{"compound": "hafnium titanium niobium germanide HfTiNb2Ge2", "space_group": "#42", "method": "MACE-MPA-0 (machine-learned potential)", "volume [Å³/atom]": 17.8}
{"compound": "Ga8TeSe3S4", "space_group": "#6", "system": "P on the S site (site 1 of 4), 1-in-8 replacement", "method": "r2SCAN+D3(BJ)", "substitution energy [eV]": 1.80}